DFT results

- monoclinic ZrO₂ in P2₁/c, No. 14, point defect S_O, on the O site with 3 Zr neighbours at a mean 2.09 Å, net spin 0 μB at charge +6 and 1 μB at charge +5, in a metastable form at charge +6: HSE06 (remark: it has rearranged away from the named sites; one charge is never the lowest (negative U); an unsure charge correction; the host also self-traps holes; such energies were too low in their lab check) vertical absorption energy for exciting a valence band electron to the defect at charge +6 4.42 eV
- 4H-SiC, point defect Agᵢ, net spin 1 μB at charge 0 and 0 μB at charge -1, in a metastable form at charge -1: r2SCAN (remark: one charge is never the lowest (negative U); such energies were too low in their lab check) vertical photoionisation energy for electron release from charge state -1 0.87 eV, vertical emission energy for radiative hole capture at charge state -1 1.73 eV, vertical absorption energy for exciting a valence band electron to the defect at charge 0 2.59 eV